Simulation summary

According to PET-OMat-S (machine-learned potential), chromium at the aluminum position in Ti3AlC (R-3m, No. 166) (1 of 7 replaced) has a substitution energy of 2.2 eV.

According to PBEsol, the Ta4IrCo (101) surface (P4/mcc, No. 124) (7.8 Å thick film) has a surface energy of 2.9 J/m².

At the LAK level, MgCd3Ir4Rh4Al4 (P-43m, No. 215) (remark: doubtful) shows a density of states within about 0.4 eV of the Fermi level of 0.306 states/eV per atom.

At the HSE06 level, the LiBi3O4At2 (110) surface (Amm2, No. 38) (7.9 Å thick film) shows a mean distance to the nearest neighbour of 2.320 Å, a distance between the film's outermost nuclei of 5.807 Å and a shortest distance between two atoms of 1.956 Å.

At the r2SCAN+SOC level, the YScTe (100) surface (P4/nmm, No. 129) (8.4 Å thick film) shows a density of states within about 0.2 eV of the Fermi level of 0.923 states/eV per atom.

At the mTASK level, the SrLaPd2As2 (11-20) surface (P-3m1, No. 164) (6.5 Å thick film) shows a density of states within about 0.2 eV of the Fermi level of 0.693 states/eV per atom.

According to HSE06, the (11-20) surface of PdPbF6 (R-3m) (11.0 Å film) has an electron affinity of 6.6 eV.

According to BLYP, Co substituting for Tl (site 1 of 2) in RbScTl2Cl6 (R3) (1 in 6) (remark: doubtful: it includes the strain energy of another functional's geometry) has a substitution energy of 3.3 eV.

According to r2SCAN, a neutral titanium monovacancy in zinc hexafluorotitanate (ZnTiF6) (P-31c, No. 163) (vs. pure elements, 48 atoms/cell) (remark: doubtful: it includes the strain energy of another functional's geometry) has a formation energy of 21.3 eV.

At the LDA level, AgGaP2Se4S2 (C2, No. 5) shows an electron effective mass of 0.21 electron masses.

At the mBEEF level, the Ga3AlAs3Sb (11-20) surface (R3m, No. 160) (10.2 Å thick film) shows an electron affinity of 4.3 eV.

At the LDA level, tin at the arsenic position in NaH4AsO5 (P2_1/m, No. 11) (1 of 4 replaced) shows a net spin moment of the cell of 1 μB and a largest spin moment on one atom of 0.756 μB.

At the r2SCAN level, germanium at the antimony position (site 3 of 3) in a sheet of ScSb3Se4Te2 (1 of 6 replaced) (remark: doubtful) shows a work function of 5.9 eV.

According to PBEsol, a (11-20)-oriented surface of lead hafnate (PbHfO3) (R-3, No. 148) (5.6 Å thick film) has a mean distance to the nearest neighbour of 2.044 Å, a distance between the film's outermost nuclei of 4.643 Å and a shortest distance between two atoms of 1.957 Å.

According to r2SCAN+SOC, a (10-11)-oriented surface of hexalithium uranate (Li6UO6) (R-3m, No. 166) (15.5 Å thick film) has an ionization energy of 4.7 eV.

At the r2SCAN+SOC level, a neutral native aluminum interstitial in LaInAl (P31m, No. 157) (vs. pure elements, 27 atoms/cell) (remark: doubtful: it includes the strain energy of another functional's geometry) shows a formation energy of -1.0 eV.

According to rVV10, arsenic at the sulfur position (site 2 of 2) in Tl3BS3 (P2_1/m, No. 11) (1 of 12 replaced) has a substitution energy of 2.5 eV.

At the PBEsol level, the (11-20) surface of YNi4ZnSn2 (R-3m) (8.4 Å film) shows a surface energy of 1.4 J/m².

According to r2SCAN, antimony at the magnesium position in Mg2Cd3STe4 (Cm, No. 8) (1 of 6 replaced) has a lattice constant a of 7.830 Å, a lattice constant b of 22.74 Å, a lattice constant c of 4.513 Å, a mean distance from the doped site to its nearest neighbour of 2.769 Å and a change in volume per atom of 1.653 %.

According to r2SCAN, the Hf2PdSi2 (100) surface (C2/m, No. 12) (17.9 Å thick film) has a surface energy of 2.1 J/m².

At the PET-OMat-S (machine-learned potential) level, Pt6Ni5Al (C2/m, No. 12) (remark: without LO-TO splitting) shows a highest zone-center phonon of 302 cm⁻¹.

According to MACE-MPA-0 (machine-learned potential), the Mg2NiO3 (11-20) surface (P-3m1, No. 164) (6.0 Å thick film) has a surface energy of 2.0 J/m².

At the PET-OMat-S (machine-learned potential) level, a neutral vanadium monovacancy in MoVS2Se2 (P-6m2, No. 187) (vs. pure elements, 24 atoms/cell) (remark: doubtful: it includes the strain energy of another functional's geometry) shows a formation energy of 4.7 eV.

According to PBEsol, the (11-20) surface of FeCoNi2 (P-3m1) (4.9 Å film) has a surface energy of 2.8 J/m².